DFT results

ScCuTe2 in P3m1, #156; DFT (PBE) (remark: doubtful: the gap is so narrow that the bands may be inverted); mean electron mass 0.59 m_e
MgZn2CdO4 in Pm, #6; PBEsol+D3; mean electron mass 0.19 m_e